Computed values

Calculations on indium substituting for hafnium complexed with silicon substituting for hafnium in m-hafnium dioxide (charge 0, spin 1/2, about C1 symmetry, nucleus: O with 1 O at 2.10 Å and 3 Hf at 2.10 to 2.16 Å, 2.1 Å from the atom with the most spin) with PBEsol on HSE06 geometries (remark: a lower, rearranged state exists) yield an isotropic ¹⁷O hyperfine coupling a of -54.5 MHz, an axial ¹⁷O hyperfine coupling b (A∥ = a + 2b) of -68.2 MHz, a quadrupole coupling eQVzz/h of ¹⁷O of -5.39 MHz and a net spin on the atom (in its Voronoi cell) of 0.427 electrons.